Calculated properties

SiO₂(101) (α-cristobalite, 4.9 single silanols/nm²), band of the bend of OH bonded to Si (the higher in wavenumber of 2 such; one mode per cell) at the reacting site before the step O-Ru(C5H5)* + H2O → O-Ru(OH)* + CpH (earlier: RuCp2 binds at O-H and loses Cp as CpH), 1.6 nm² cell by DFT-PBEsol (remark: not checked against measurements) -> out-of-plane IR intensity per cell 2.5 km/mol
2×1-reconstructed (100) face of silicon with one hydrogen atom chemisorbed on every dimer atom, band of the twist of CH2 bonded to C and N (one mode per cell) at the reacting site after the step Si-H* + Hf(NEtMe)4 → Si-NEtMe* + HfH(NEtMe)3, 1.2 nm² cell by r²SCAN+rVV10 (remark: not checked against measurements; the product may have lower forms) -> out-of-plane IR intensity per cell 0.5 km/mol